Relaxed structures from a DFT study of the aqueous equilibrium [Zn(CH2N5)2(H2O)4] ⇌ [Zn(CH2N5)2(OH)(H2O)]⁻ + 2 H2O + H⁺; ligand, in any protonation state: 5-aminotetrazolate

They can include metastable forms and fragments. Learned potentials proposed many of the starting structures.

A dissolved species (2 C, 7 H, 10 N, 2 O and 1 Zn atoms, charge -1, singlet), relaxed in B3LYP-D4 in a continuum of water:
22
pbc="F F F"
Zn 0.61 -0.57 -0.663
N 2.42 2.357 -0.88
C 1.248 2.385 -0.175
N 0.473 1.308 0.047
N -0.541 1.739 0.833
N -0.378 3.002 1.062
N 0.736 3.454 0.449
H 2.549 1.555 -1.496
H 2.728 3.245 -1.265
N -2.182 -0.832 1.088
C -1.253 -1.829 1.315
N -0.038 -1.849 0.734
N 0.548 -2.997 1.138
N -0.281 -3.629 1.907
N -1.428 -2.929 2.048
H -3.025 -0.936 1.65
H -1.797 0.122 1.154
O -1.282 -0.708 -1.7
O 2.088 -0.665 -1.851
H -1.491 0.068 -2.246
H 2.26 -1.567 -2.153
H -1.966 -0.723 -0.995

A dissolved species (2 C, 9 H, 10 N, 3 O and 1 Zn atoms, charge -1, singlet), relaxed in B3LYP-D4 in a continuum of water:
25
pbc="F F F"
Zn -0.274 0.51 1.144
N 1.747 1.69 -3.692
C 1.697 1.395 -2.352
N 0.569 1.287 -1.638
N 0.997 0.927 -0.418
N 2.296 0.821 -0.391
N 2.779 1.111 -1.598
H 0.943 2.198 -4.054
H 2.635 2.063 -4.017
N -2.433 -2.043 -0.16
C -1.509 -2.351 0.797
N -0.612 -1.487 1.305
N 0.157 -2.216 2.151
N -0.266 -3.438 2.152
N -1.313 -3.573 1.315
H -3.25 -2.645 -0.204
H -2.601 -1.051 -0.319
O -1.035 1.823 2.323
O 1.684 0.106 2.33
O -1.878 0.876 -0.45
H 2.327 0.172 1.597
H -0.514 1.871 3.137
H -2.399 1.667 -0.24
H -1.271 1.142 -1.181
H 1.522 -0.854 2.464

A dissolved species (2 C, 5 H, 10 N, 1 O and 1 Zn atoms, charge -1, singlet), relaxed in B3LYP-D4 in a continuum of water:
19
pbc="F F F"
Zn 0.492 -0.786 0.515
N 0.328 0.672 -2.65
C 0.865 -0.567 -2.492
N 1.015 -1.209 -1.31
N 1.644 -2.383 -1.597
N 1.849 -2.428 -2.869
N 1.381 -1.316 -3.474
H -0.266 1.048 -1.903
H 0.059 0.923 -3.597
N -0.844 0.776 3.209
C -1.143 1.277 1.977
N -0.634 0.806 0.82
N -1.126 1.609 -0.156
N -1.881 2.502 0.391
N -1.923 2.336 1.729
H -0.442 -0.161 3.234
H -1.5 0.992 3.954
O 0.807 -1.637 2.156
H 1.316 -2.455 2.062

A dissolved species (2 C, 7 H, 10 N, 2 O and 1 Zn atoms, charge -1, singlet), relaxed in B3LYP-D4 in a continuum of water:
22
pbc="F F F"
Zn 0.575 1.08 0.614
N 0.355 -1.071 -2.25
C -0.157 0.159 -2.307
N -0.214 1.07 -1.32
N -0.783 2.185 -1.837
N -1.076 2.016 -3.067
N -0.697 0.759 -3.391
H 0.229 -1.689 -3.047
H 0.548 -1.498 -1.327
N -0.492 -0.459 3.414
C -0.148 -1.295 2.387
N 0.355 -0.865 1.216
N 0.607 -1.978 0.496
N 0.274 -3.017 1.197
N -0.203 -2.635 2.399
H -0.675 0.508 3.116
H -1.153 -0.841 4.085
O -0.508 2.098 1.879
O 2.413 1.707 0.531
H -0.834 0.388 -4.332
H -1.373 2.307 1.498
H 2.957 1.071 0.046

A dissolved species with 12 outer waters (2 C, 31 H, 10 N, 14 O and 1 Zn atoms, charge -1, singlet), relaxed in B3LYP-D4 in a continuum of water:
58
pbc="F F F"
Zn 0.622 -0.113 -1.222
N 2.208 3.118 -1.169
C 0.98 2.936 -0.592
N 0.276 1.789 -0.609
N -0.85 2.04 0.097
N -0.811 3.258 0.527
N 0.315 3.858 0.12
H 2.32 2.671 -2.087
H 2.511 4.09 -1.174
N -0.181 -0.178 2.271
C -0.115 -1.332 1.555
N 0.147 -1.434 0.234
N 0.146 -2.758 -0.042
N -0.094 -3.409 1.045
N -0.26 -2.561 2.073
H -0.648 -0.256 3.182
H -0.439 0.654 1.743
O -0.909 -0.419 -2.591
O 2.322 -0.335 -2.094
H -0.791 0.219 -3.351
H 2.418 -1.216 -2.506
H -1.747 -0.171 -2.119
O 2.428 -2.91 -3.368
H 2.558 -2.813 -4.323
H 1.454 -3.051 -3.255
O -1.559 -0.385 4.899
H -2.218 0.317 5.003
H -2.056 -1.225 5.054
O -2.802 -2.825 5.343
H -3.585 -2.948 4.785
H -2.109 -3.417 4.949
O -1.994 5.312 2.149
H -1.235 5.891 1.93
H -1.778 4.496 1.645
O -0.701 -4.164 4.274
H -0.511 -3.476 3.581
H -0.788 -4.976 3.735
O -0.59 -6.007 2.038
H -0.41 -5.162 1.556
H -1.426 -6.331 1.671
O -0.25 -3.182 -2.798
H -0.097 -3.201 -1.822
H -0.594 -2.275 -2.934
O -0.35 1.338 -4.521
H -0.401 0.971 -5.416
H 0.619 1.473 -4.346
O 2.233 1.642 -3.759
H 2.965 1.63 -4.393
H 2.341 0.814 -3.177
O 3.948 0.831 -0.281
H 3.537 1.713 -0.36
H 3.432 0.299 -0.944
O -2.879 0.311 -0.883
H -2.304 0.962 -0.414
H -3.636 0.825 -1.203
O 0.477 6.441 1.153
H 0.348 7.08 0.437
H 0.511 5.554 0.705

A dissolved species with 12 outer waters (2 C, 33 H, 10 N, 15 O and 1 Zn atoms, charge -1, singlet), relaxed in B3LYP-D4 in a continuum of water:
61
pbc="F F F"
Zn 0.122 0.612 0.445
N 2.207 -0.081 -4.439
C 2.083 0.369 -3.156
N 1.098 0.018 -2.317
N 1.4 0.642 -1.17
N 2.497 1.33 -1.296
N 2.962 1.184 -2.534
H 1.34 -0.391 -4.889
H 2.824 0.463 -5.035
N -2.693 -1.259 -0.716
C -1.866 -1.795 0.223
N -0.719 -1.243 0.672
N -0.177 -2.161 1.502
N -0.95 -3.192 1.553
N -2.023 -3.01 0.771
H -3.652 -1.621 -0.738
H -2.575 -0.256 -0.879
O -0.521 2.13 1.508
O 1.76 0.356 1.89
O -1.471 1.29 -1.119
H 2.445 1.053 1.717
H -0.573 1.864 2.44
H -1.876 2.135 -0.803
H -1.132 1.455 -2.012
H 2.225 -0.515 1.907
O -4.205 -4.646 0.434
H -3.382 -4.107 0.612
H -4.566 -4.858 1.308
O 3.406 2.399 1.136
H 2.731 3.088 1.339
H 3.201 2.128 0.208
O 1.266 4.002 1.81
H 0.978 4.819 1.379
H 0.545 3.308 1.632
O -2.379 3.454 0.265
H -1.73 2.986 0.882
H -3.259 3.28 0.63
O -0.827 -1.884 -2.931
H -0.163 -1.213 -2.621
H -1.603 -1.743 -2.35
O 1.431 3.687 4.524
H 0.807 4.28 4.969
H 1.365 3.919 3.564
O 2.566 -2.244 1.949
H 1.581 -2.334 1.877
H 2.784 -2.538 2.846
O -5.44 -2.489 -0.758
H -5.704 -2.745 -1.655
H -5.089 -3.318 -0.35
O 0.436 1.053 4.267
H 0.939 0.747 3.481
H 0.773 1.962 4.425
O -0.402 -5.476 3.086
H -0.609 -4.66 2.563
H -0.695 -5.27 3.986
O -0.471 -1.064 -5.523
H -0.736 -1.36 -4.618
H -1.039 -0.302 -5.711
O 5.282 2.423 -3.432
H 5.034 3.337 -3.635
H 4.441 1.998 -3.114
